DFT results

Crystal; Space group; System; Method; a [Å]; Cell parameter along the c axis [Å]; Mean distance between the dopant and its 4 nearest neighbours [Å]; ΔV_atom/V_atom [%]
Cd3SeTe2; P31m; As-on-Te substitution (site 1 of 2), 8.33% As-doped; DFT-r2SCAN; 7.806; 7.438; 2.598; -1.405